Cadmium-site sodium in ordered Mg0.25Cd0.75Te (P-43m, No. 215) was studied in the study of a defect (r2SCAN+rVV10, along one configuration coordinate), where its defect electron-phonon coupling strength (Huang-Rhys S) equals 15.5 and its room-temperature linewidth of the acceptor emission band equals 0.29 eV. Ga2SiTe (I-42d, No. 122) was studied in r2SCAN+rVV10, where its heat of formation equals -0.18 eV per atom. olivine-type Mg2SiS4 (Pnma, No. 62) (non-spin-polarized) was studied in r2SCAN+rVV10, where its heat of formation equals -1.34 eV per atom. Hydrogen at an interstitial site in cubic Zn3N2 was studied in r²SCAN (remark: may include the filling of a band), where its binding energy of an extra hydrogen atom to the host lattice equals -0.63 eV. Ca5In2Bi6 (Pbam) was studied in r2SCAN+rVV10, where its atomic volume equals 31.5 Å³/atom. Within r²SCAN, the europium indium nitride Eu4In2N (I41/amd, No. 141) is found to have a largest local moment of 6.65 μ_B, a net magnetization of 0.00 T, an absolute DOS spin polarization at E_F of 0.00 % and an energetic preference for ferromagnetism over the lowest-lying alternative ordering of -7 meV per magnetic atom. the zinc hafnium nitride ZnHfN2 (P3m1, No. 156) was studied in r2SCAN+rVV10, where its calculated E_gap equals 2.63 eV. YTlP2Se6 (P21, No. 4) was studied in DD-RSH-CAM with spin-orbit coupling, where its calculated DD-RSH-CAM minimum direct gap minus fundamental gap equals 0.23 eV. A (111) slab of cerium nickel boride Ce2Ni21B6 (Fm-3m, No. 225) (non-spin-polarized) was studied in r²SCAN, where its surface energy per unit area equals 2.00 J/m^2. MnSbSe4 (C2/m, No. 12) was studied in r2SCAN+rVV10, where its isolated-layer ionization energy IE (work function if metallic) equals 5.31 eV, its vacuum-level shift from one side of a freestanding layer to the other equals 0.00 eV, its calculated ΔE_g (free-standing 1L − bulk) equals 0.00 eV, its net magnetic moment per unit area of a freestanding monolayer equals 11.4 μB per nm² and its energy of exfoliation equals 20.0 meV/Å^2. Within r2SCAN+U+rVV10, a (010) slab of calcium tantalum molybdenum oxide Ca2TaMoO6 (P21/c, No. 14) is found to have a surface energy per unit area of 1.79 J/m^2. the silver cadmium gallium selenide AgCd2GaSe4 (I-42m, No. 121) was studied in r2SCAN+rVV10, where its formation energy of a surface Se vacancy equals 1.32 eV. When CaB6 (Pm-3m) is measured, the density is 2.44 g/cm³ (X-ray density). Within PBEsol, the calcium boride CaB6 (Pm-3m, No. 221) is found to have a D_calc of 2.48 g/cm³, a ΔE vs. competing phases of -105 meV/atom and a total DOS at the Fermi energy of 0.03 per eV per atom. Experimentally, Pd16S7 (I-43m) has a band gap of 0 eV (cubic, a metal, no gap). Pd16S7 (I-43m) was studied in r²SCAN, where its calculated E_gap equals 0.00 eV. Within r2SCAN+rVV10, La3Pt8Ga3 intermetallic (Pnnm, No. 58) is found to have a net spin moment of 0.00 Bohr magnetons per atom. PrMn2O5 (Pbam) was studied in HSE06 (on a learned potential's structures, which DFT didn't relax again where its forces were small, with any size correction from that potential's own relaxations, and in HSE06's lattice), where its E_m (H_i, lowest-barrier path, HSE06) equals 1.13 eV. Within r²SCAN, Fe3Co2 (R-3m) is found to have an atomic volume of 11.5 Å³/atom. Within r²SCAN, TlZr2C MAX phase is found to have a heat of formation of -0.75 eV per atom. WFe3Ni12 intermetallic (P4/mmm, No. 123) was studied in r²SCAN, where its atomic volume equals 11.1 Å³/atom. A (001) slab of Ti3Ir3Al2 intermetallic (P4/mmm, No. 123) was studied in r²SCAN, where its surface energy per unit area equals 1.95 J/m^2. Within HSE06+D3, Cd2GeS4 (I-42m) is found to have a net spin moment of 0.00 Bohr magnetons per atom. Within r2SCAN+rVV10, YZnSn intermetallic (P63/mmc, No. 194) is found to have a calculated E_gap of 0.00 eV. Within r2SCAN+rVV10, CuPt-ordered Ga0.5Al0.5As is found to have a heat of formation of -0.52 eV per atom. Within r²SCAN, AuBe4Cd3Sn8P16 (I-4) is found to have a shear modulus G of 35 GPa and an E of 91 GPa.